Computed values

Task: estimate the LDA result for tetragonal YCuBC (space group P4/nmm) (remark: doubtful: it includes the strain energy of another functional's geometry).
Answer: formation enthalpy -0.38 eV per atom

Task: estimate the r2SCAN+D4 result for AlPS4 (space group C2/m) (remark: doubtful: it includes the strain energy of another functional's geometry).
Answer: formation enthalpy -0.75 eV per atom

Task: estimate the r²SCAN result for tetragonal Li₂RaGeSe₄ (space group I4̄2m).
Answer: formation enthalpy -1.32 eV per atom

Q: What does SevenNet-0 (machine-learned potential) give for tetragonal ZrSnSiGeO₈ (space group I4̄m2)?
A: The formation enthalpy is -2.32 eV per atom.